First-principles data

DFT-PBEsol run on Ga₂CuPd₂Sc (space group No. 164) finished: mean density of states in a window of roughly ±0.2 eV centred on E_F = 0.435 states/eV per atom, VRH shear modulus G = 20.57 GPa, VRH Young's modulus = 58.56 GPa, elastic modulus C11 = 229.5 GPa, elastic modulus C12 = 130.4 GPa, elastic modulus C13 = 89.41 GPa
OFR2 run on RuCuGaAl (space group F-43m), on the lattice of RuPdGaAl finished: mean density of states in a window of roughly ±0.2 eV centred on E_F = 0.451 states/eV per atom, Fermi velocity averaged over the Fermi surface = 6.334 10⁵ m/s
PBEsol+SOC run on Ir₂WTiY (space group No. 119) finished: mean density of states in a window of roughly ±0.2 eV centred on E_F = 0.690 states/eV per atom
HSE12s run on BAl₃PSb₃ (space group No. 160) finished: mean density of states in a window of roughly ±0.2 eV centred on E_F = 0.061 states/eV per atom
mBEEF run on AgPdSr₂N (space group No. 123) finished: mean density of states in a window of roughly ±0.2 eV centred on E_F = 0.490 states/eV per atom
r2SCAN+rVV10 run on NiPdScMg (space group No. 216) finished: mean density of states in a window of roughly ±0.2 eV centred on E_F = 0.621 states/eV per atom, Fermi velocity averaged over the Fermi surface = 5.627 10⁵ m/s
DFT (LDA) run on WIr4Al3 (space group P4/mmm), on the lattice of WCu4Al3 finished: mean density of states in a window of roughly ±0.2 eV centred on E_F = 0.291 states/eV per atom
WC run on Al₂TaTi (space group No. 65) finished: mean density of states in a window of roughly ±0.2 eV centred on E_F = 0.624 states/eV per atom, Fermi velocity averaged over the Fermi surface = 4.281 10⁵ m/s
revTPSS run on CuLa₂ (space group No. 166) finished: mean density of states in a window of roughly ±0.2 eV centred on E_F = 1.389 states/eV per atom, Fermi velocity averaged over the Fermi surface = 3.041 10⁵ m/s
r2SCAN+SOC run on Sr2NbO4 (space group I4/mmm), +1% uniaxial strain along [110] finished: mean density of states in a window of roughly ±0.2 eV centred on E_F = 0.419 states/eV per atom, strain energy = 0.619 meV per atom, uniaxial stress σ (positive in tension) = 1.331 GPa
HISS run on Ta3TiVN5 (space group P3m1) finished: mean density of states in a window of roughly ±0.2 eV centred on E_F = 0.194 states/eV per atom
HSE12 run on PbRhIrTi (space group No. 119) finished: mean density of states in a window of roughly ±0.2 eV centred on E_F = 0.069 states/eV per atom
optPBE-vdW run on Al₄PdLaGe₂ (space group No. 166) finished: mean density of states in a window of roughly ±0.2 eV centred on E_F = 0.240 states/eV per atom
MS2 run on GaZnBa (space group No. 194) finished: mean density of states in a window of roughly ±0.2 eV centred on E_F = 0.828 states/eV per atom
AM05 run on CuPt₂Y (space group No. 123) finished: mean density of states in a window of roughly ±0.2 eV centred on E_F = 0.159 states/eV per atom, Fermi velocity averaged over the Fermi surface = 6.719 10⁵ m/s
DFT (LDA) run on ordered Fe₃Sn₀.₅Si₀.₅ (space group No. 123) finished: mean density of states in a window of roughly ±0.2 eV centred on E_F = 0.925 states/eV per atom, DOS spin polarization near E_F = -18.72 %, max. atomic spin moment m_s = 2.549 Bohr magnetons